Computed values

Ba<sub>3</sub>AgTe<sub>2</sub>O<sub>9</sub> [P-3m1] was studied in DFT (r2SCAN), where its E<sub>form</sub> equals -2.0 eV atom⁻¹.
Within DFT (r2SCAN), LaAgSbO [P4/nmm] is found to have an avg. Bader charge (La) of 1.99 e, an avg. Bader charge (Ag) of -0.03 e, an avg. Bader charge (Sb) of -0.60 e and an avg. Bader charge (O) of -1.36 e.